PBE+D3(BJ) run on SnTe2, sheet, two layers, parallel, Te over a deeper Te (remark: doubtful) finished: thickness between the outermost atoms = 9.301 Å, centre-to-centre interlayer spacing = 5.799 Å